First-principles data

In₃AsO₇ in P2₁/m
functional: r2SCAN meta-GGA
magnetic moment per atom: 0.00 μB/atom

Ti₆PdGaN₂ in Fm3̄m
functional: r2SCAN meta-GGA
remark: the magnetic order is undecided
magnetic moment per atom: 0.17 μB/atom

Ti4CuN2 in R-3m
functional: r2SCAN meta-GGA
remark: the magnetic order is undecided
magnetic moment per atom: 0.12 μB/atom

Ag₈Cd₄SnSi₃S₁₆ in I4̄m2
functional: r2SCANh
magnetic moment per atom: 0.00 μB/atom